Calculated properties

Calculations on a Ti–Ca defect pair (TiHf–CaHf) in m-hafnia (charge -1, spin 1/2, about C1 symmetry, nucleus: O with 3 Hf at 2.05 to 2.13 Å, 2.73 Å from the atom with the most spin) with r²SCAN on HSE06 geometries (remark: this charge is never the stable one) yield a Voronoi spin population of the atom of 0.025 electrons.
With DFT-r2SCAN, we obtain for Pd on the Si site (PdSi) in Ni₃Si (trinickel silicide) [#221] a Pd Bader charge of -0.34 e, a Pd magnetic moment of 0.23 μ_B, an Ω_rel of 6.1 Å^3 and a shortest Pd-Ni interatomic distance of 2.52 Å.
With LDA + Kubo-Greenwood on PBEsol geometries, we obtain for randomly placed Nb atoms on Ir sites in Ir [Fm-3m] (5.8 per 100 lattice sites, atoms at rest, averaged over directions) (remark: spin-orbit coupling, which is left out, would probably raise it) a residual (zero-temperature) resistivity of 16.0 μΩ·cm and a ratio of residual resistivity ρ_0 to defect content of 2.8 μΩ cm per % of sites.
With r²SCAN+rVV10, we obtain for an unsaturated bond on a Ge atom bonded to three other Ge atoms, close to the interface of Al₂O₃ on Ge(001) (0.7 Å into the Ge from interface 1, the upper (001) face of Ge against Al2O3, total charge 0, reaction: Ge-H + H′2 → Ge-H′ + HH′) (remark: one path at one site in one model; an end point may not be fully relaxed; the path dips below its start; not checked against measurements) an initial-state energy relative to the isolated neutral passivated site and gas-phase H₂ of -0.02 eV.
With ωB97M-V//ωB97X-D3(BJ), we obtain for the gas-phase dissociative ionization e⁻ + Ti(SiH3)(NMe2)3 → Ti(SiH3)(NMe2)2 + NMe2⁺ (rearranged) + 2 e⁻ (remark: not checked against measurements) a 0 K thermochemical limit for the reaction of 9.22 eV.
With PBE0-D3(BJ)//ωB97X-D3(BJ), we obtain for the gas-phase dissociative electron attachment e⁻ + YCl2(OtBu) → YCl(OtBu) + Cl⁻ (remark: not checked against measurements) a 0 K thermochemical limit for the reaction of 1.69 eV.
With HSE06 on r²SCAN+rVV10 geometries, we obtain for cubic rocksalt (B1) AlN with indium and gadolinium substituting 8.33% and 8.33% of the cations, respectively (fully relaxed Al₄₀In₄Gd₄N₄₈ supercell, one special quasi-random structure) (remark: the same calculation in r2SCAN+rVV10 missed its lab check) an energy relative to the wurtzite phase of 444.8 meV per formula unit.
Calculations on the step along [1-11] on the (110) surface of WSi2 (C11b structure, unreconstructed, one layer high, from the vicinal (4 3 -1) surface with terraces 13.7 Å wide, second lowest-energy edge termination in PBEsol at midway chemical potentials, whose least coordinated atom is Si with 5 neighbours, with 1 more Si atom per period than the crystal and its terraces would have) with DFT-PBEsol (remark: such dipoles came out smaller than the few measured ones) yield a step-induced dipole moment μ per edge repeat (μ > 0 lowers the work function) of -0.463 D.
Calculations on a single Co adatom on Cu(100) with a quarter monolayer of S with transition-state theory on PBEsol with r²SCAN+rVV10's prefactor (remark: not checked against measurements; the added element's arrangement is assumed) yield a single-path hopping rate in the most favourable direction at 25 °C of 3e-10 s⁻¹, a single-path hopping rate in the most favourable direction at 100 °C of 9.1e-06 s⁻¹, a single-path hopping rate in the most favourable direction at 250 °C of 1.2 s⁻¹ and a single-path hopping rate in the most favourable direction at 400 °C of 800 s⁻¹.
Calculations on the gas-phase reaction HfCp2Cl2 + Si(NH2)4 → Hf(NH2)Cp2Cl + SiCl(NH2)3 (second reactant: a molecular model of an amino group; surface modeled: silicon nitride) with ωB97X-D3(BJ) yield an activation entropy at 298 K and 1 bar relative to the separated reactants on the singlet surface of -181.3 J/(mol K) and a ΔZPE‡ (singlet, relative to separated reactants) of 3.4 kJ/mol.
With HSE06 ΔSCF on r²SCAN+rVV10 geometries, we obtain for an S atom (in F4S, which has no bond to the surface; bonded to 4 F) of reacted SF6 (split into F4S (with no bond to the surface) and 2 × F (on Si)) on F–Si(100)(2×1) with one Si–F bond per dimer atom (adsorbed at a surface density of 0.85 × 10¹⁴ per cm²) (remark: not checked against measurements; other products may be lower; less sure, as electrons probably drifted into a level that the hole pulls down; a charge-transfer final state, so the main line may lie higher) a XPS chemical shift of S 2p3/2 vs. S bonded to 6 F in SF₆(g) of -4.27 eV.
Calculations on the reaction Ni(dmap)2(g) + 2 AlH(CH3)2(g) → Ni(s) + 2 Al(dmap)(CH3)2(g) + H2(g) (dmap: 1-dimethylamino-2-propoxide) with RPBE//rev-vdW-DF2 (remark: this method missed its lab check, putting depositions too far uphill) yield a reaction energy (electronic) of -4.60 eV, a reaction free energy at 200 °C with each gas at 1 bar of -4.24 eV, a reaction free energy at 300 °C with each gas at 1 bar of -4.18 eV and a reaction free energy at 400 °C with each gas at 1 bar of -4.12 eV.
Calculations on the band of the O-H stretch of hydrogen-bonded OH bonded to two Al (the lower in wavenumber of 2 such; one mode per cell) at the reacting site after the step O-H* + Si(nPr)Cl3 → O-Si(nPr)Cl2* + HCl on hydroxyl-terminated α-Al₂O₃(0001) (15.3 μ-OH/nm²) (cell area 1.4 nm²) with DFT-PBEsol (remark: not checked against measurements; the product may have lower forms; rough, from few k-points) yield an IR band intensity per simulation cell (sum over both field directions parallel to the surface) of 500 km/mol.
With HISS, we obtain for interstitial hydrogen near the interfaces of a Hf₀.₅Zr₀.₅O₂/SiO₂ bilayer dielectric on Si(001) (0.7 Å into the amorphous SiO2 from interface 2, the first interface of SiO2 with Hf0.5Zr0.5O2, bonded to 1 O at charge +1, bonded to 1 Hf + 1 Zr at charge -1) (remark: one site in one model; one charge is only metastable; the H stays a proton, with its electrons on the stack's own atoms; the same calculation in HSE06 missed its lab check) a (+1/0) charge transition level above the Si VBM of 1.80 eV.
Calculations on an O atom (neighbours Ga at 1.83 Å (which has 3 O), Zn at 1.99 Å (4 O), In at 2.18 Å (6 O); 3.35 Å from the defect) at an O vacancy with one H 3.2 Å away (charge 0; as H on metal; the missing O was bonded to 2 Ga and 1 Zn; the metals nearest to the vacant site are Ga at 1.8 Å, In at 1.9 Å, Zn at 1.9 Å, Ga at 3.2 Å and Ga at 3.3 Å) in amorphous mixed oxide of indium, gallium and zinc in the atomic proportions 2:1:1 with LAK on r²SCAN geometries (remark: not checked against measurements; a learned potential made the glass; this form is never the stable one in HSE06) yield a ¹⁷O isotropic hyperfine coupling constant of -43.5 MHz, a ¹⁷O hyperfine principal value (smallest in magnitude) of -31.0 MHz, a principal ¹⁷O hyperfine coupling constant of intermediate magnitude of -31.5 MHz and a principal ¹⁷O HFCC (largest in magnitude) of -67.9 MHz.
Calculations on a C atom (in CH3In; bonded to 3 H and In) of reacted InMe3 (split into CH3In (on Pt) and 2 × CH3 (on Pt)) on bare Pt(111) (coverage 0.94 per nm²) with PBEsol ΔSCF on r²SCAN+rVV10 geometries (remark: its lab check passed, but had no case like this; other products may be lower; a charge-transfer final state, so the main line may lie higher) yield a C 1s core-level binding energy (CLBE, Fermi-level reference, aligned to one measured peak) of 283.71 eV.
Calculations on a vacancy–Al defect pair (VO–AlGe) in rutile germania (charge 0, spin 1/2, about C2v symmetry, nucleus: O with 3 Ge at 1.87 to 1.91 Å, 1.88 Å from the atom with the most spin, mean of 2 alike) with DFT-HSE06 (remark: this charge is never the stable one) yield a ¹⁷O principal hyperfine coupling constant (smallest in magnitude) of -20.4 MHz, a ¹⁷O principal hyperfine coupling constant (middle by magnitude) of -20.5 MHz, a ¹⁷O HFC principal value A_ii (greatest in magnitude) of -32.8 MHz and an A_iso^core(¹⁷O) of 2.85 MHz.
With HSE06 on r²SCAN+rVV10 geometries, we obtain for Ba:Hf₀.₅Zr₀.₅O₂ in the antipolar Pbca phase, 6.25 cation% Ba, with compensating V_O on 3.12% of O sites (film constrained in plane to the (001) net of the polar phase, biaxially strained by -2%, own lowest-energy orientation, alloy modeled by one Hf₁₅Zr₁₅Ba₂O₆₂ SQS) (remark: not checked against measurements) an energy relative to the polar orthorhombic Pca2_1 film of -53.7 meV per formula unit.
With DFT-r2SCAN, we obtain for Ag on Al's site in Ru2Al3 [I4/mmm] (the lowest of the inequivalent sites, rich limits set by the pure elements or spontaneous vacancies, ignoring other compounds) (remark: not checked against measurements) a defect formation energy of dissolved Ag, Ru-rich chemical potentials, bulk Ag reference of 1.55 eV and a defect formation energy of dissolved Ag, Al-rich chemical potentials, bulk Ag reference of 2.83 eV.
Calculations on the reaction Ru(PhEt)* → Ru(cyclo[C(CHCH3)CHCHCHCHCH])* + H* on Ru(10-11) (PhEt: ethylbenzene) with harmonic transition-state theory on optB88-vdW//rev-vdW-DF2 (remark: the same calculation in rev-vdW-DF2 missed its lab check on barriers; an adsorbate's ring lies on the surface, and has nearly left its metal) yield a log10(k_rev/s⁻¹) at 300 °C, per site at unit coverages of 2.0.
Calculations on a H interstitial (Hᵢ) in Bi₃SbTe₆ [#166] (alloy with an ordered atomic arrangement) with r²SCAN+rVV10 with HSE06 band edges (remark: a lower state may be missing; this method missed its lab check on levels) yield a zero-phonon line for electron capture in charge state 0 of 0.45 eV and an E_rel (e⁻ capture at q = 0) of 0.53 eV.
With DFT-HSE06, we obtain for a Sn–O defect pair (SnGa–OAs) in zinc-blende gallium(III) arsenide [#216] (q = +1, S = 1/2, approximately C_3v symmetry) (remark: this charge is never the stable one) a total spin population on the As atoms of 0.38 electrons, a total spin population on the Ga atoms of 0.12 electrons, a total spin population on the O atoms of 0.10 electrons and a total spin population on the Sn atoms of 0.39 electrons.
Calculations on Si₃Ge in the P-4m2 structure with 1.04% substitution of Si by B (3.8×10²⁰ cm⁻³) (ordered alloy, neutral-dopant supercell, site adjacent to 4 Si atoms, cell held at the pristine r2SCAN lattice, -42m point symmetry at the site, spin-orbit coupling omitted) with HSE06 on r²SCAN geometries (remark: not checked against measurements; another form is close in energy, and other methods may prefer it) yield a v_doped/v_undoped (band velocity at the Fermi surface, supercell folding corrected) of 1.01, an unfolded spectral weight at the Fermi wave vector k_F of 99 %, a relative B weight in the band's Fermi-surface states of 1.1 % and a band weight on replaced host atom (undoped, at FS) of 0.6 %.
Calculations on an In atom (bonded to 6 O at 2.11 to 2.47 Å) in amorphous mixed oxide of indium, gallium and zinc in the atomic proportions 3:1:1 (quenched structure 6, no defects) with HSE06 on r²SCAN geometries (remark: such values missed their lab check, which had only other elements; a learned potential made the glass; the sign means little, as η is near 1) yield a C_Q (e²qQ/h) of ¹¹⁵In of 181 MHz.